Computed values

1. calcium zinc oxide CaZn₄O₅ (space group C2/m, No. 12): DFT (r2SCAN) cell volume per atom 10.5 Å3/atom